First-principles data

AlAgS2 [R-3m], +2% isotropic strain within the (0001) plane | r2SCAN | ε_zz (z normal to the (0001) plane) -0.540 %
CdZn5MgSe7 [Cm] | GW (G₀W₀@r2SCAN) | theoretical direct gap E_g,dir 2.503 eV
SrLiNaSiO4 [I-4], -2% isotropic strain within the (001) plane | B1WC | theoretical direct gap E_g,dir 6.564 eV
B2 PdMn [Pm-3m], -1.2% isotropic strain within the (001) plane | TM (remark: not the ground state; doubtful) | average band velocity magnitude at E_F 5.164 10⁵ m/s | strain energy E_s -2.419 meV per atom
Hf2PbBaO6 [Imm2] | HSE06 | theoretical E_gap 4.9 eV
RhPt [Pmmn] | r2SCAN | aggregate shear-wave velocity V_S 2.593 km s⁻¹ | θ_D^el 353.9 K
Cu2Ba4Sb3P [Cm] | HSE06 | theoretical E_gap 0.0 eV
V2Sr2O7 [C2/m] | PBEsol | static relative permittivity 9
In2AlGaNAs3 [Pmm2] | HSE06 (remark: without LO-TO splitting) | ω_max(Γ) 516 cm⁻¹
Rb4PbP2 [R-3m] | BEEF-vdW | D(E) averaged from about 0.2 eV below to about 0.2 eV above E_F 1.180 states/eV per atom
MnCo4Fe [P6/mmm] | PBEsol (remark: doubtful) | a 3.903 Å | lattice constant c 4.842 Å | D_calc 9.006 g/cm³ | average nearest-neighbour interatomic distance 2.309 Å | minimum first-shell distance around Mn 2.421 Å | maximum first-shell Mn–neighbour separation r_max 2.569 Å
Cu4Cr [C2/m] | r2SCAN+rVV10 | volume per atom 11 Å³/atom